DFT results

compound  symmetry  theory  remark  ΔE_f [eV per atom]
TaSnSTe3  P3m1, #156  MS-PBEl  doubtful: it includes the strain energy of another functional's geometry  -0.21
ScFeCo  Imma  PBEsol  -  -0.33
WRuIr2O8  Cmm2  AM05  doubtful: it includes the strain energy of another functional's geometry  -1.10
Pd3SnTe2Se6  P1, #1  PBEsol  -  -0.34
TaAuH6  R-3m, #166  PBEsol  -  0.32
AgPt2  Cmcm, #63  PBEsol  doubtful: it relaxed to a cell whose proportions differ from the given one's by over 8%  0.05
Ir3PtZr2Si4  P-4m2, #115  PET-OMat-S (machine-learned potential)  -  -0.92
Hf5AlRh4  P4/mmm  optB88-vdW  doubtful: it includes the strain energy of another functional's geometry  -0.74